* (100) TlAsSe3 surface (P21), thickness t = 19.1 Å: hybrid DFT (HSE06) conduction band minimum below the vacuum level 3.58 eV
* HfNiZn$_{11}$ (No. 2): r2SCAN+SOC DOS within ~0.4 eV of E$_F$ 0.296 states/eV per atom
* RuNi$_3$Si$_2$ (No. 26): DFT (r2SCAN) volumetric mass density 8.052 g/cm^3, mean distance to the closest neighbouring atom 2.283 angstrom, lattice parameter along the a axis 3.600 angstrom, b 6.885 angstrom, unit-cell parameter c 5.546 angstrom, mean Si–neighbor distance (9 nearest neighbors) 2.378 angstrom
* Zr$_5$CuSb$_3$ (No. 193), point defect $\mathrm{V_{Cu}}^{0}$, 36-atom supercell: DFT (r2SCAN) DOS within ~0.4 eV of E$_F$ 0.589 states/eV per atom
* Ir3PtGa4 (P4/mmm), (110) surface, 10.3 Å film: r2SCAN+SOC DOS within ~0.2 eV of E$_F$ 0.337 states/eV per atom
* Ca$_4$GeS$_5$ (No. 79): DFT-PBEsol lowest zone-centre optic mode frequency (negative when imaginary) 82.32 1/cm
* In$_4$Sn$_4$Bi$_3$Sb (No. 215): HSEsol (remark: doubtful: it includes the strain energy of another functional's geometry) formation energy referenced to the F$\bar{4}$3m phases of InSnBi and InSnSb -0.909 meV/atom
* Ag6SnSb (P4/mmm), neutral Sb vacancy, 32-atom cell: DFT-PBEsol DOS within ~0.4 eV of E$_F$ 0.296 states/eV per atom